{"compound": "In₂AlGaAs₃Sb", "space_group": "No. 25", "system": "lead-on-indium substitution (Pb_In), 1 in 8", "method": "PBEsol", "lattice parameter along the a axis [Å]": 4.261, "b-axis lattice constant [Å]": 8.461, "lattice constant c [Å]": 6.035, "mean dopant-site bond length (CN = 4) [Å]": 2.799, "ΔV_atom/V_atom [%]": 1.452}
{"compound": "wurtzite zinc(II) selenide", "system": "indium-on-zinc substitution (In_Zn), 1 in 18", "method": "PBEsol", "lattice parameter along the a axis [Å]": 4.012, "lattice constant c [Å]": 6.591, "mean dopant-site bond length (CN = 4) [Å]": 2.684, "ΔV_atom/V_atom [%]": 2.446}